Simulation summary

formula	space group	system	functional	result
SrTeO3	P21/m	-	DFT-PBEsol	mean distance to the nearest neighbour 2.022 Å; lattice constant a 4.252 Å; lattice constant b 5.757 Å; β of the conventional cell 105.5 °; mean distance from the Sr site to its 7 nearest neighbours 2.649 Å
WCrO6	-	sheet, +2% biaxial strain in its plane	DFT-PBE	mean distance to the nearest neighbour 1.729 Å; height between the outermost atoms 6.047 Å; shortest distance from Cr to its first shell of neighbours 1.576 Å; longest distance from Cr to its first shell of neighbours 1.597 Å
Li4ZrTiSi2O10	P4mm	+2.4% biaxial (001) strain at constant perpendicular cell length	DFT-PBEsol	mean distance to the nearest neighbour 1.787 Å; shortest distance from Ti to its first shell of neighbours 1.700 Å; longest distance from Ti to its first shell of neighbours 1.700 Å
Ti2O3 (dititanium trioxide)	R-3c	using the Fe2O3 cell parameters	DFT-PBEsol	mean distance to the nearest neighbour 1.863 Å; mean distance from the Ti site to its 6 nearest neighbours 1.908 Å
AgC6	P6/mmm	-	DFT-PBEsol	mean distance to the nearest neighbour 1.686 Å; lattice constant a 4.249 Å; mean distance from the Ag site to its 12 nearest neighbours 3.310 Å
ordered W0.5Mo0.5Te2	P21/m	shear strain of +1.5% between the [010] and [001] directions	PBE+D3(BJ)	mean distance to the nearest neighbour 2.735 Å; shortest distance from Mo to its first shell of neighbours 2.700 Å; longest distance from Mo to its first shell of neighbours 2.874 Å
InScO3	R3c	using the InGaO3 cell parameters	DFT-PBEsol	mean distance to the nearest neighbour 2.008 Å; mean distance from the Sc site to its 6 nearest neighbours 2.058 Å
stannite-type copper zinc tin selenide	-	[100] axis strained by +1.6%, remaining dimensions unchanged	DFT-r2SCAN	mean distance to the nearest neighbour 2.451 Å; shortest distance from Se to its first shell of neighbours 2.421 Å; longest distance from Se to its first shell of neighbours 2.597 Å
IrCu3	Pmm2	-	DFT-PBEsol	mean distance to the nearest neighbour 2.541 Å; lattice constant a 2.649 Å; lattice constant b 4.221 Å; lattice constant c 4.353 Å; mean distance from the Cu site to its 12 nearest neighbours 2.585 Å
Sc2SbAsSe3Te3	-	nanosheet	DFT-PBEsol	mean distance to the nearest neighbour 2.707 Å; height between the outermost atoms 6.889 Å; lattice constant a 3.988 Å; lattice constant b 6.915 Å; mean distance from the Sc site to its 4 nearest neighbours 2.774 Å
NiO (nickelous oxide)	-	nanosheet	DFT-PBEsol	mean distance to the nearest neighbour 1.887 Å; height between the outermost atoms 0.000 Å; lattice constant a 2.669 Å; mean distance from the Ni site to its 4 nearest neighbours 1.887 Å
CoB (cobalt monoboride)	Pnma	-2.25% biaxial (001) strain at constant perpendicular cell length	DFT-PBEsol	mean distance to the nearest neighbour 1.928 Å; shortest distance from Co to its first shell of neighbours 2.038 Å; longest distance from Co to its first shell of neighbours 2.075 Å
AuSbTe2	R3m	-1.5% biaxial (0001) strain at constant perpendicular cell length	DFT-PBE	mean distance to the nearest neighbour 2.892 Å; shortest distance from Te to its first shell of neighbours 2.809 Å; longest distance from Te to its first shell of neighbours 3.286 Å
Ti2Nb3VN6	Cm	-3% biaxial (001) strain at constant perpendicular cell length	DFT-PBE	mean distance to the nearest neighbour 2.059 Å; shortest distance from N to its first shell of neighbours 2.014 Å; longest distance from N to its first shell of neighbours 2.255 Å
MnFeNi2	Pmmm	shear strain of +3.38% between the [001] and [010] directions	DFT-PBEsol	mean distance to the nearest neighbour 2.450 Å; shortest distance from Fe to its first shell of neighbours 2.450 Å; longest distance from Fe to its first shell of neighbours 2.509 Å
alpha-elemental boron	-	[1-100] axis strained by +1.5%, remaining dimensions unchanged	DFT-r2SCAN	mean distance to the nearest neighbour 1.724 Å; shortest distance from B to its first shell of neighbours 1.670 Å; longest distance from B to its first shell of neighbours 2.056 Å